amorphous SiO2 with 4.1 OH per nm², reaction O-H* + SiMe3Cl → O-SiMe3* + HCl (first ligand exchange), 1.45 nm² cell; transition-state theory on ωB97M-V//r2SCAN+rVV10 with a CCSD(T) cluster correction (remark: r2SCAN+rVV10 missed its lab check on barriers; one patch of a glass that a learned potential made; the reference surface relaxed to a lower form); log10(rate/s⁻¹) per free site from the gas at 1 Torr, 100 °C: -8.4; log10(rate/s⁻¹) per free site from the gas at 1 Torr, 200 °C: -6.6; log10(rate/s⁻¹) per free site from the gas at 1 Torr, 300 °C: -5.4; log10(rate/s⁻¹) per free site from the gas at 1 Torr, 400 °C: -4.6; common logarithm of the rate constant in s⁻¹ for the adsorbed reactant to cross the barrier at 100 °C: -7.3; common logarithm of the rate constant in s⁻¹ for the adsorbed reactant to cross the barrier at 200 °C: -3.4
clean silicon (111) surface with a 2×2 array of adatoms, reaction AsH3(g) → AsH2* + H* (dissociative adsorption; AsH2 goes to the Si adatom and H to the Si rest atom) at an adatom and the nearest rest atom (bare Si and bare Si), 1.54 nm² slab cell; transition-state theory on HSE06-D3(BJ)//r2SCAN+rVV10 (remark: r2SCAN+rVV10 missed its lab check on barriers); log10(rate/s⁻¹) per free site from the gas at 1 Torr, 600 °C: 4.3; log10(rate/s⁻¹) per free site from the gas at 1 Torr, 800 °C: 4.0; log10(rate/s⁻¹) per free site from the gas at 1 Torr, 1000 °C: 3.8
Si0.5Ge0.5(100)-(2×1):H (one H per dimer atom), etch step (*Ge)2(*SiH)GeH + NF2(g) → (*Ge)2(*SiH)Ge• + NHF2(g) (NF2• taking H), periodic slab with a lateral area of 1.22 nm²; transition-state theory on HSE06-D3(BJ)//r2SCAN+rVV10 with a CCSD(T) cluster correction (remark: this method missed its lab check on barriers; one random arrangement of the alloy; semilocal DFT tends to lower or remove radicals' barriers); log10(r/s⁻¹) for barrier crossing per vacant site from the gas at 1 Torr and 25 °C: -5.3; log10(r/s⁻¹) for barrier crossing per vacant site from the gas at 1 Torr and 250 °C: -2.0; log10(r/s⁻¹) for barrier crossing per vacant site from the gas at 1 Torr and 600 °C: 0.1; log10 of the rate constant in s⁻¹ for passage from the adsorbed state through the TS at 25 °C: 3.5
H-covered Si(001)-2×1, with one C atom just under the site, reaction SiCl2(g) + H* → SiHCl2* (insertion in a surface bond) at a surface Si atom, 2.36 nm² cell; transition-state theory on rev-vdW-DF2//r2SCAN+rVV10 (remark: not checked against measurements); log10(rate/s⁻¹) per free site from the gas at 1 Torr, 400 °C: 0.5; log10(rate/s⁻¹) per free site from the gas at 1 Torr, 600 °C: 0.7; log10(rate/s⁻¹) per free site from the gas at 1 Torr, 800 °C: 0.9; log10(rate/s⁻¹) per free site from the gas at 1 Torr, 1000 °C: 1.1; common logarithm of the rate constant in s⁻¹ for the adsorbed reactant to cross the barrier at 400 °C: 8.6; common logarithm of the rate constant in s⁻¹ for the adsorbed reactant to cross the barrier at 600 °C: 9.5